Task: estimate the rev-vdW-DF2 result for rhombohedral COSe (R3m) (lattice parameters set to COS values).
Answer: elastic stiffness constant C33 64.72 GPa, elastic stiffness constant C44 4.05 GPa and Poisson's ratio ν_H in the Hill approximation 0.273

Q: What does GGA-PBEsol give for tetragonal Sn₅Si₃ (P4̄m2)?
A: The elastic stiffness constant C33 is 77.38 GPa, the elastic stiffness constant C44 is 34.44 GPa, the Poisson's ratio ν_H in the Hill approximation is 0.298, the Vickers hardness H_V from an empirical formula is 3.884 GPa, the longitudinal sound speed in the polycrystalline material is 4.255 km s⁻¹ and the polycrystalline transverse sound velocity is 2.281 km s⁻¹.

Task: estimate the GGA-PBEsol result for NbMo8 (I4/mmm).
Answer: elastic stiffness constant C33 481.4 GPa, elastic stiffness constant C44 101.0 GPa, Poisson's ratio ν_H in the Hill approximation 0.304, longitudinal sound speed in the polycrystalline material 6.499 km s⁻¹, polycrystalline transverse sound velocity 3.449 km s⁻¹ and Debye temperature from elastic constants 459.9 K

Q: What does GGA-PBEsol give for hexagonal TiCuSi (P6₃/mmc)?
A: The elastic stiffness constant C33 is 204.4 GPa, the elastic stiffness constant C44 is 104.0 GPa, the Poisson's ratio ν_H in the Hill approximation is 0.253, the longitudinal sound speed in the polycrystalline material is 7.056 km s⁻¹, the polycrystalline transverse sound velocity is 4.057 km s⁻¹ and the Debye temperature from elastic constants is 565.6 K.

Task: estimate the rev-vdW-DF2 result for trigonal Mo₂SSe₃ (P3m1).
Answer: elastic stiffness constant C33 51.66 GPa, elastic stiffness constant C44 17.28 GPa and Poisson's ratio ν_H in the Hill approximation 0.213

Q: What does r²SCAN give for Ti2Te (P63/mmc)?
A: The elastic stiffness constant C33 is 218.7 GPa, the elastic stiffness constant C44 is 76.08 GPa, the Poisson's ratio ν_H in the Hill approximation is 0.255, the longitudinal sound speed in the polycrystalline material is 5.342 km s⁻¹, the polycrystalline transverse sound velocity is 3.064 km s⁻¹ and the Debye temperature from elastic constants is 372.2 K.

Task: estimate the GGA-PBEsol result for tetragonal YInOSe₂ (P4/nmm).
Answer: elastic stiffness constant C33 114.4 GPa, elastic stiffness constant C44 21.72 GPa, Poisson's ratio ν_H in the Hill approximation 0.310, longitudinal sound speed in the polycrystalline material 4.489 km s⁻¹, polycrystalline transverse sound velocity 2.354 km s⁻¹ and Debye temperature from elastic constants 285.3 K

Task: estimate the GGA-PBEsol result for tetragonal LaLiIn₅ (P4/mmm).
Answer: elastic stiffness constant C33 98.07 GPa, elastic stiffness constant C44 25.16 GPa, Poisson's ratio ν_H in the Hill approximation 0.257, longitudinal sound speed in the polycrystalline material 3.534 km s⁻¹, polycrystalline transverse sound velocity 2.022 km s⁻¹ and Debye temperature from elastic constants 230.3 K

Task: estimate the r²SCAN result for rhombohedral Na₃LuCl₆ (R3̄).
Answer: elastic stiffness constant C33 43.07 GPa, elastic stiffness constant C44 14.19 GPa, Poisson's ratio ν_H in the Hill approximation 0.299, longitudinal sound speed in the polycrystalline material 3.650 km s⁻¹, polycrystalline transverse sound velocity 1.955 km s⁻¹ and Debye temperature from elastic constants 219.9 K

Task: estimate the GGA-PBEsol result for Be2Zn5S7 (R3m).
Answer: elastic stiffness constant C33 170.6 GPa, elastic stiffness constant C44 33.28 GPa, Poisson's ratio ν_H in the Hill approximation 0.297, longitudinal sound speed in the polycrystalline material 5.944 km s⁻¹, polycrystalline transverse sound velocity 3.194 km s⁻¹ and Debye temperature from elastic constants 406.7 K

Task: estimate the HSE result for tetragonal Ta₂W₃ (I4/mmm).
Answer: elastic stiffness constant C33 441.2 GPa, elastic stiffness constant C44 82.60 GPa, Poisson's ratio ν_H in the Hill approximation 0.338, longitudinal sound speed in the polycrystalline material 4.734 km s⁻¹, polycrystalline transverse sound velocity 2.339 km s⁻¹ and Debye temperature from elastic constants 306.7 K
Experiment gives Ta0.40W0.60 (alloy, A2 (bcc), Im-3m) a Debye temperature of 317 K (calorimetric, low-temperature limit).

Task: estimate the r²SCAN result for rhombohedral SrPbH₆ (R3̄).
Answer: elastic stiffness constant C33 111.5 GPa, elastic stiffness constant C44 11.01 GPa, Poisson's ratio ν_H in the Hill approximation 0.237, longitudinal sound speed in the polycrystalline material 3.303 km s⁻¹, polycrystalline transverse sound velocity 1.938 km s⁻¹ and Debye temperature from elastic constants 280.3 K